{"formula": "monoclinic Sr₂Al₂SiO₇", "sg": "P2₁, No. 4", "case": "holes", "xc": "r2SCAN with spin–orbit coupling", "remark": "The holes are so heavy that they may hop rather than move in bands, which the calculation assumes", "Seebeck coefficient at 600 K and a carrier concentration of 1e+18 cm⁻³ [μV K⁻¹]": 789, "Seebeck coefficient at 600 K and a carrier concentration of 1e+19 cm⁻³ [μV K⁻¹]": 590, "Seebeck coefficient at 600 K and a carrier concentration of 1e+20 cm⁻³ [μV K⁻¹]": 392, "Seebeck coefficient at 600 K and a carrier concentration of 1e+21 cm⁻³ [μV K⁻¹]": 192}
{"formula": "trigonal BaSrZn₂O₂Te₂", "sg": "P3m1, No. 156", "case": "at 300 K", "xc": "r²SCAN", "lattice contribution to the thermal conductivity [W/(m·K)]": 4.0, "monoisotopic lattice thermal conductivity [W/(m·K)]": 4.0, "lattice contribution to the thermal conductivity with 100 nm grains [W/(m·K)]": 2.7, "lattice thermal diffusivity [mm²/s]": 2.6, "C_V [MJ/(m³ K)]": 1.55, "specific-heat-weighted anharmonic phonon linewidth in percent of frequency": 1.9}
{"formula": "trigonal SrAl₂Ge₂", "sg": "P3̄m1, No. 164", "xc": "r2SCAN with spin–orbit coupling", "remark": "The undoped crystal's own electrons and holes change the coefficient by 10 μV/K or more up to 10²⁰ per cm³ at 300 K, up to 10²⁰ at 600 K and up to 10²⁰ at 900 K, and the second set's often at heavier doping and lower temperature too. Those values, of which some even have their sign reversed, hang on the overlap, and on giving electrons and holes the same relaxation time. r2SCAN can close a real gap. HSE06 gives these bands no gap", "intrinsic thermopower at room temperature with a scattering rate proportional to the density of states [μV K⁻¹]": -20, "intrinsic thermopower at 600 K with a scattering rate proportional to the density of states [μV K⁻¹]": -29, "intrinsic thermopower at 900 K with a scattering rate proportional to the density of states [μV K⁻¹]": -41}
{"formula": "CaAl2O4", "sg": "P21/c", "measured": "refractive index 1.643 (at 589 nm), size of the birefringence 0.02 (single crystal, at 589 nm)", "xc": "HSE", "ion-clamped dielectric constant": 2.72, "optical index n": 1.65, "birefringence magnitude": 0.026, "normal-incidence reflectivity from ε_∞": 0.060, "α_el [Å³ per formula unit]": 7.61}
{"formula": "BaCu13", "sg": "Fm-3c", "xc": "r²SCAN", "frequency-pressure slope of the highest phonon mode [cm-1/GPa]": 4.1, "Grueneisen coefficient of the highest-lying vibrational mode": 1.79, "lowest mode Grüneisen parameter γ_i, excluding modes below 50 cm-1": 0.9, "B [GPa]": 111}
{"formula": "trigonal Ag₃Mg₂SbO₆", "sg": "P3₁12, No. 151", "xc": "r²SCAN", "ion-clamped dielectric constant": 4.93, "ionic permittivity": 3.46, "optical index n": 2.22, "birefringence magnitude": 0.052, "normal-incidence reflectivity from ε_∞": 0.144, "α_el [Å³ per formula unit]": 21.0}
{"formula": "orthorhombic TiGeO₄", "sg": "Cmmm, No. 65", "case": "at 300 K", "xc": "r²SCAN", "phononic part of the thermal conductivity for heat flow along the crystallographic a axis [W/(m·K)]": 13, "LTC along the b-axis [W/(m·K)]": 16, "c-axis lattice thermal conductivity [W/(m·K)]": 28}
{"formula": "orthorhombic CrWO₄", "sg": "Cmmm, No. 65", "xc": "r2SCAN+U", "S11 at 0 K [1/TPa]": 2.01, "S22 at 0 K [1/TPa]": 2.77, "S33 at 0 K [1/TPa]": 2.66, "S12 at 0 K [1/TPa]": 0.13, "S13 at 0 K [1/TPa]": -0.65, "S23 at 0 K [1/TPa]": -1.08}